Simulation summary

We ran GGA-PBEsol on Zn2In3AlO8 in R-3m (remark: doubtful) and found that its harmonic mean of the directional hole effective masses is 1.319 m0.